First-principles data

Compound	Symmetry	Case	Functional	Remark	Result
PtGeTe	P2_13	(001)-oriented surface, slab thickness = 9.4 Å	hybrid DFT (HSE06)	-	ionization energy 4.93 eV
Lu2S2Te	Immm	(010)-oriented surface, slab thickness = 5.2 Å	r2SCAN+D3(BJ)-ATM+SOC	-	electron affinity 3.07 eV
Ge3Si	Pmc2_1	neutral vacant Ge site (site 2 of 3), 32-atom supercell, Ge-rich conditions	hybrid DFT (HSE06)	doubtful: it includes the strain energy of another functional's geometry	formation energy 3.33 eV
YbMn2Ge2	I4/mmm	-	DFT (r2SCAN)	4f moments left out	magnetic moment 0.97 μB per atom
Y2OS2	P2_1/c	(001)-oriented surface, slab thickness = 6.7 Å	GAM	-	ionization energy 6.00 eV
MgSc2O	R3m	(11-20)-oriented surface, slab thickness = 4.8 Å	v2-sregTM	-	work function 3.34 eV
MgCu5	C2/m	-	PET-OMAD-S (machine-learned potential)	-	formation energy -0.02 eV per atom
InB2P2As	P3m1	(11-20) surface, 7.0 Å film	SCAN+rVV10	-	ionization energy 5.21 eV
zirconium germanate	P4/nbm	-	hybrid DFT (HSE06)	-	formation energy -2.62 eV per atom
In4Ga2P3Sb3	C2	neutral Ga-on-P antisite (next to 1 Ga and 3 In), 24-atom supercell, elemental reference states	MACE-MPA-0 (machine-learned potential)	-	formation energy 0.96 eV
V4ZnGeC2	P-6m2	substitutional S impurity at the C site, 1 out of 8	DFT-PBEsol	-	density of states within about 0.4 eV of the Fermi level 0.655 states/eV per atom
Sc3SiC	Pm-3m	substitutional Ni impurity at the Si site, 1 out of 7	PET-OMat-S (machine-learned potential)	-	substitution energy 1.84 eV